Calculated properties

Crystal	Symmetry	Case	Functional	Remark	Result
Sr2CP2ClBr	Cm, no. 8	-	HSE06	-	minimum optical phonon frequency ω_min at the Γ point (imaginary modes negative) 44.54 cm⁻¹
half-Heusler TiRhSb	F-43m	-	LDA	-	minimum optical phonon frequency ω_min at the Γ point (imaginary modes negative) 212.2 cm⁻¹
CeSnO4	P4/mmm	-3% biaxial strain in the (001) plane	HISS	-	minimum optical phonon frequency ω_min at the Γ point (imaginary modes negative) -308.0 cm⁻¹
BaIn2TeSe3	C2, no. 5	-3% biaxial strain in the (100) plane, other dimensions held	PBEsol	-	minimum optical phonon frequency ω_min at the Γ point (imaginary modes negative) 24.94 cm⁻¹; mean electronic dielectric constant ε∞ 8.071; long-wavelength refractive index n∞ averaged over polarisation directions 2.841
Zr-Bi compound Zr3Bi2	R-3m, no. 166	-	PBEsol	-	minimum optical phonon frequency ω_min at the Γ point (imaginary modes negative) 47.82 cm⁻¹
ordered Cd0.5Hg0.5S0.5Te0.5	Cm, no. 8	-	PET-OMAD-S (machine-learned potential)	-	minimum optical phonon frequency ω_min at the Γ point (imaginary modes negative) 19.20 cm⁻¹
CsScGeBr6	P312, no. 149	at 2 GPa	r2SCAN	-	minimum optical phonon frequency ω_min at the Γ point (imaginary modes negative) -26.27 cm⁻¹; mean electronic dielectric constant ε∞ 3.853; long-wavelength refractive index n∞ averaged over polarisation directions 1.963
Ti-Co-Al compound Ti2CoAl3	P4/mmm, no. 123	-	HISS	-	minimum optical phonon frequency ω_min at the Γ point (imaginary modes negative) 154.0 cm⁻¹
Zr-Ni-Pd compound Zr4NiPd	P4/mmm, no. 123	-	SevenNet-l3i5 (machine-learned potential)	-	minimum optical phonon frequency ω_min at the Γ point (imaginary modes negative) 57.01 cm⁻¹
ordered Cd0.75Hg0.25Te	R3m, no. 160	+2.25% uniaxial strain along [1-100], other dimensions held	PBEsol	doubtful: differences from other cells or methods may come from unequal k-meshes, smearings or other settings	minimum optical phonon frequency ω_min at the Γ point (imaginary modes negative) 20.68 cm⁻¹
Ag-Sn compound AgSn2	R-3m, no. 166	-	HSE06	-	minimum optical phonon frequency ω_min at the Γ point (imaginary modes negative) 85.49 cm⁻¹
platinum sulfide PtS	P4_2/mmc, no. 131	at 6 GPa	r2SCAN	-	minimum optical phonon frequency ω_min at the Γ point (imaginary modes negative) 110.2 cm⁻¹; lattice thermal conductivity at 300 K, averaged over x, y and z 68.67 W/(m·K); phonon thermal conductivity κph in the plane normal to c at 300 K 69.35 W/(m·K); lattice thermal conductivity in the c direction at 300 K 67.32 W/(m·K); average lattice thermal conductivity of the isotopically pure crystal at 300 K 71.75 W/(m·K)
Al5P2As3	I-4m2	at 1.5 GPa	r2SCAN+D4	-	minimum optical phonon frequency ω_min at the Γ point (imaginary modes negative) 81.09 cm⁻¹; mean electronic dielectric constant ε∞ 7.782; long-wavelength refractive index n∞ averaged over polarisation directions 2.790
ordered Sc0.5In0.5N	Pmmn, no. 59	-1% uniaxial strain along [001]	r2SCAN	-	minimum optical phonon frequency ω_min at the Γ point (imaginary modes negative) 120.6 cm⁻¹; lattice thermal conductivity at 300 K, averaged over x, y and z 13.69 W/(m·K); average lattice thermal conductivity of the isotopically pure crystal at 300 K 13.70 W/(m·K)
ordered Sc3Si0.5Ge0.5C	Fm-3m, no. 225	-	HSE06	-	minimum optical phonon frequency ω_min at the Γ point (imaginary modes negative) 87.99 cm⁻¹
indium aluminum arsenide InAl2As3	Imm2, no. 44	at 1 GPa	PBEsol	-	minimum optical phonon frequency ω_min at the Γ point (imaginary modes negative) 63.56 cm⁻¹; lattice thermal conductivity at 300 K, averaged over x, y and z 20.06 W/(m·K); average lattice thermal conductivity of the isotopically pure crystal at 300 K 20.09 W/(m·K)
Sr4GeTeI2	P2/m, no. 10	-3% uniaxial strain along [100]	PET-OMAD-S (machine-learned potential)	-	minimum optical phonon frequency ω_min at the Γ point (imaginary modes negative) 40.84 cm⁻¹
ordered Sr0.5Ca0.5O2	C2, no. 5	+3% biaxial strain in the (001) plane	PBEsol	-	minimum optical phonon frequency ω_min at the Γ point (imaginary modes negative) 130.0 cm⁻¹; lattice thermal conductivity at 300 K, averaged over x, y and z 4.286 W/(m·K); average lattice thermal conductivity of the isotopically pure crystal at 300 K 4.298 W/(m·K)
Hf3CO2	Immm, no. 71	+2% biaxial strain in the (001) plane, other dimensions held	r2SCAN	-	minimum optical phonon frequency ω_min at the Γ point (imaginary modes negative) 74.19 cm⁻¹
ordered Cs2Se0.5S2.5	Cm, no. 8	-	PET-MAD-S 1.6 (machine-learned potential)	-	minimum optical phonon frequency ω_min at the Γ point (imaginary modes negative) 37.27 cm⁻¹
Ba2CrSbO6	Fm-3m, no. 225	+1.5% biaxial strain in the (111) plane, other dimensions held	PET-OMat-S (machine-learned potential)	-	minimum optical phonon frequency ω_min at the Γ point (imaginary modes negative) 110.3 cm⁻¹
Na3HgF6	R3	-	BLYP	-	minimum optical phonon frequency ω_min at the Γ point (imaginary modes negative) 115.1 cm⁻¹
ordered Mg0.25Cd0.75S0.5Se0.5	R3m, no. 160	at 4.5 GPa	r2SCAN	-	minimum optical phonon frequency ω_min at the Γ point (imaginary modes negative) 21.06 cm⁻¹; mean electronic dielectric constant ε∞ 5.429; long-wavelength refractive index n∞ averaged over polarisation directions 2.330
Sn3S5Te	Cm, no. 8	on the lattice of W3S5Te	rVV10	-	minimum optical phonon frequency ω_min at the Γ point (imaginary modes negative) -57.99 cm⁻¹